Calculated properties

Calculations on C_O in an amorphous-HfO₂ stack between TaN(001) electrodes carrying 4.8×10¹⁴ additional O per cm² (N = 8.0×10¹³ cm⁻², 2.0 Å from the electrode's outermost plane at interface 1, site with 2 Hf and 1 Ta bonds) with DFT (PBEsol) (remark: one site in one model; not checked against measurements) yield a defect formation energy at the Fermi energy of the electrode relative to graphite and O₂ molecules of 5.60 eV. With r2SCAN meta-GGA, we obtain for an extra H atom at an interstitial site in a stack of amorphous HfO₂ between TiN(001) electrodes (site 8.6 Å from the electrode's outer plane (interface 1, in a-HfO₂), 8.6×10¹³ /cm²) (remark: one site in one model; only one void was searched; not checked against measurements) a defect formation energy at the electrode Fermi level, referenced to H₂ molecules of 0.54 eV. Calculations on interstitial O in a stack of orthorhombic Hf0.5Zr0.5O2 between W(001) electrodes (2.9 Å inside the electrode from interface 1, 7.5×10¹³ per cm²) with LAK (remark: one site in one model; not checked against measurements) yield a defect formation energy at the electrode Fermi level, referenced to O₂ molecules of 0.00 eV. With r2SCAN meta-GGA, we obtain for O on N's site in a stack of orthorhombic Hf0.5Zr0.5O2 between TiN(111) electrodes with 5.6 more O per nm² (within the electrode, d = 3.5 Å from interface 1, site with 6 Ti bonds, 6.3×10¹³ cm^-2) (remark: one site in one model; not checked against measurements) a formation energy at the Fermi energy of the electrode, using O₂ and N₂ molecules as chemical potential references of -1.89 eV. With LAK, we obtain for O_i in an m-HfO₂(001) stack with Ti₃AlC(001) electrodes on both sides (interface 1, 7.6 Å between the defect and the outermost electrode plane, in m-phase HfO₂, 7.5·10¹³ cm⁻²) (remark: one site in one model; the defect moves or rebonds away from this site; a lone defect's would differ; far spins add noise; only one void was searched; not checked against measurements) a defect formation energy at the electrode Fermi level, referenced to O₂ molecules of -4.72 eV. With r2SCAN meta-GGA, we obtain for interstitial O in a stack of amorphous HfO2 between Pt(111) electrodes (1.9 Å from the electrode's outer plane at interface 2, 9.9×10¹³ per cm²) (remark: one site in one model; includes a wider rearrangement of the stack; not checked against measurements) a defect formation energy at the electrode Fermi level, referenced to O₂ molecules of -1.55 eV. Calculations on Si_Hf in an MIM capacitor (monoclinic HfO₂(010) dielectric, W(110) electrodes, 5.6 extra O/nm²) (2.0 Å from the electrode's outer plane at interface 1, at a site bonded to 6 O, 9.4×10¹³ per cm²) with r2SCAN meta-GGA (remark: one site in one model; includes another atom's leaving its site; includes a wider rearrangement of the stack; not checked against measurements) yield a formation energy with the Fermi level aligned to that of the electrode, using Si and hcp Hf as reference states of 3.22 eV. Calculations on interstitial O in a stack of amorphous Al2O3 between Ru(0001) electrodes (3.5 Å inside the electrode from interface 1, 10.5×10¹³ per cm²) with r2SCAN meta-GGA (remark: one site in one model; not checked against measurements) yield a defect formation energy at the electrode Fermi level, referenced to O₂ molecules of 0.94 eV. Calculations on an O vacancy in a stack of amorphous Al₂O₃ sandwiched between TiN(001) electrodes (N = 8.6×10¹³ cm⁻², 2.2 Å from the electrode's outermost plane at interface 1, site with 3 Al and 1 Ti bonds) with r2SCAN meta-GGA (remark: one site in one model; includes a wider rearrangement of the stack; not checked against measurements) yield a defect formation energy at the electrode Fermi level, referenced to O₂ molecules of 6.75 eV, a scavenging energy to move this site's O into the electrode (negative if favourable), on an inner site of the electrode's N, which is pushed towards the interface or into it of 7.45 eV, a ΔE(O at this site + existing V_N in electrode → O on the N site), negative if downhill of 2.15 eV and a ΔE_seg of O from this site to the nearer interface (negative = favourable) of 1.56 eV. Calculations on F on O's site in a stack of amorphous SiO₂ between Ru(0001) electrodes with 1.1 more O per nm² (site in the amorphous SiO₂ film with 2 Si bonds, 7.2 Å from the electrode's outermost plane at interface 1, 10.5×10¹³ cm⁻²) with LAK (remark: one site in one model; far spins add noise; not checked against measurements) yield a formation energy at the Fermi energy of the electrode, using F₂ and O₂ molecules as chemical potential references of 1.65 eV. With LAK, we obtain for an O vacancy in a stack of monoclinic ZrO2(010) between TiN(001) electrodes with 5.5 more O per nm² (7.1 Å from the electrode's outer plane at interface 2, in the monoclinic ZrO2, at a site bonded to 4 Zr, 9.2×10¹³ per cm²) (remark: one site in one model; not checked against measurements) a defect formation energy at the electrode Fermi level, referenced to O₂ molecules of 6.32 eV, a scavenging energy to move this site's O into the electrode (negative if favourable), on an inner site of the electrode's N, which is pushed towards the interface or into it of 5.63 eV, a ΔE(O at this site + existing V_N in electrode → O on the N site), negative if downhill of 1.60 eV and a ΔE_seg of O from this site to the nearer interface (negative = favourable) of 4.37 eV. Calculations on Cl_i in the Mo(110)-electrode/amorphous Al₂O₃/Mo(110)-electrode stack with 6.2 nm⁻² of excess O (distance to the outermost electrode plane 2.2 Å, interface 1, sheet density 8.9×10¹³ cm⁻²) with r2SCAN meta-GGA (remark: one site in one model; includes another atom's leaving its site; not checked against measurements) yield a defect formation energy at the electrode Fermi level, referenced to Cl₂ molecules of -1.34 eV. With LAK, we obtain for interstitial O in a stack of monoclinic HfO2(010) between Mo(110) electrodes with 5.6 more O per nm² (N = 9.4×10¹³ cm⁻², inside the electrode at 3.3 Å from interface 1) (remark: one site in one model; not checked against measurements) a defect formation energy at the electrode Fermi level, referenced to O₂ molecules of -0.66 eV. Calculations on interstitial nitrogen in an a-Al₂O₃ stack contacted on both sides by TaN(001) electrodes, with an O excess of 4.8 nm⁻² (8.0×10¹³ cm⁻² in the outer plane of the electrode at interface 1) with r2SCAN meta-GGA (remark: one site in one model; not checked against measurements) yield a defect formation energy at the electrode Fermi level, referenced to N₂ molecules of 0.99 eV.